Computed values

Formula & Symmetry & Functional & Remark & Result \\
\hline
ScPdAs & F-43m, No. 216 & LDA & - & directional harmonic mean hole mass ⟨1/m$_{h}$*⟩⁻¹ 0.231 m₀; Hill-averaged shear modulus G$_{H}$ 46.59 GPa; E$_{Hill}$ 124.8 GPa; second-order elastic constant C$_{11}$ 168.6 GPa; second-order elastic constant C$_{12}$ 110.7 GPa \\
CsInO2 & R3m & r²SCAN & doubtful & directional harmonic mean hole mass ⟨1/m$_{h}$*⟩⁻¹ 1.003 m₀ \\
KAcSn$_{2}$Se$_{4}$ & I4/mmm, No. 139 & r²SCAN & - & directional harmonic mean hole mass ⟨1/m$_{h}$*⟩⁻¹ 0.081 m₀ \\
SrZrSeO$_{6}$ & P312, No. 149 & GGA-PBEsol & - & directional harmonic mean hole mass ⟨1/m$_{h}$*⟩⁻¹ 4.786 m₀; Hill-averaged shear modulus G$_{H}$ 43.50 GPa; E$_{Hill}$ 113.8 GPa; second-order elastic constant C$_{11}$ 219.2 GPa; second-order elastic constant C$_{12}$ 118.1 GPa \\
Cs4I3F & Pm-3m & LDA & doubtful & directional harmonic mean hole mass ⟨1/m$_{h}$*⟩⁻¹ 6.115 m₀ \\
BaTiN2 & P4/nmm & optPBE-vdW & doubtful & directional harmonic mean hole mass ⟨1/m$_{h}$*⟩⁻¹ 0.819 m₀ \\
LaGeNO$_{2}$ & Imma, No. 74 & BLYP & doubtful & directional harmonic mean hole mass ⟨1/m$_{h}$*⟩⁻¹ 0.899 m₀ \\
LuScNb$_{2}$O$_{8}$ & Cm, No. 8 & AM05 & doubtful & directional harmonic mean hole mass ⟨1/m$_{h}$*⟩⁻¹ 4.020 m₀ \\
Sr$_{2}$CaSe$_{3}$ & P-3m1, No. 164 & r²SCAN & - & directional harmonic mean hole mass ⟨1/m$_{h}$*⟩⁻¹ 0.453 m₀ \\
InGa$_{2}$TeSe$_{2}$ & P3m1, No. 156 & TASK & - & directional harmonic mean hole mass ⟨1/m$_{h}$*⟩⁻¹ 0.366 m₀ \\
BaPdO3 & P63mc & LDA & doubtful & directional harmonic mean hole mass ⟨1/m$_{h}$*⟩⁻¹ 3.094 m₀ \\
K$_{2}$Sn$_{2}$TeSe$_{5}$ & P1, No. 1 & r²SCAN & - & directional harmonic mean hole mass ⟨1/m$_{h}$*⟩⁻¹ 1.627 m₀ \\
AgInGeTe$_{4}$ & I-4, No. 82 & GGA-PBEsol & - & directional harmonic mean hole mass ⟨1/m$_{h}$*⟩⁻¹ 0.169 m₀; Hill-averaged shear modulus G$_{H}$ 12.18 GPa; E$_{Hill}$ 31.52 GPa; second-order elastic constant C$_{11}$ 38.70 GPa; second-order elastic constant C$_{12}$ 12.98 GPa; second-order elastic constant C$_{13}$ 23.11 GPa \\
Y$_{2}$AlInI$_{8}$ & P-1, No. 2 & LMBJ & - & directional harmonic mean hole mass ⟨1/m$_{h}$*⟩⁻¹ 0.501 m₀ \\
CuTaO$_{3}$ & R-3, No. 148 & r²SCAN & doubtful & directional harmonic mean hole mass ⟨1/m$_{h}$*⟩⁻¹ 4.583 m₀ \\
Ba3SrTaNbSe9 & P3m1 & r²SCAN & - & directional harmonic mean hole mass ⟨1/m$_{h}$*⟩⁻¹ 0.630 m₀ \\